{"formula": "GaSc2AlN4", "sg": "Cm", "xc": "rVV10", "remark": "doubtful: it includes the strain energy of another functional's geometry", "energy of mixing from GaAl3N4 and GaSc3N4 in the C2/m structure [meV/atom]": 51.48}